Simulation summary

When Mg2Pb3S3Se2 (Imm2, No. 44) (ε_biax = +1% in the (001) plane) is calculated with r²SCAN, the volume is 24.7 Å³ per atom. We ran r²SCAN on Ni3AgSb2Bi (Cm, No. 8) and found that its volume is 18.2 Å³ per atom.